Computed values

formula, system, theory, remark, result
reaction Mo((CH3)3CN)2Cl2* → Mo(CH3C(CH2)(CH3)N)((CH3)3CN)Cl2* + H* on Mo(110) precovered with 9.1 NH per nm², 1.75 nm² cell, RPBE//rev-vdW-DF2, "the layer has a lower arrangement that the search missed; the layer rearranges into a higher form than its reference, and a lower one may exist", "ETS relative to the gas-phase reactant 1.75 eV; ΔEa,app (covered − clean), with gas-phase reference states 3.21 eV"
adsorbed N2H4 → adsorbed NH2NH + adsorbed H on Ru(10-15) bearing 2.4 Me-amd ligands per nm², "1.69 nm² cell, Me-amd: N,N'-dimethylacetamidinate", rev-vdW-DF2, "this method missed its lab check on clean surfaces' barriers; the barrier may be too high, as the path starts above the reactants' lowest state; any barrier to entering the layer is left out", ETS relative to the gas-phase reactant -0.64 eV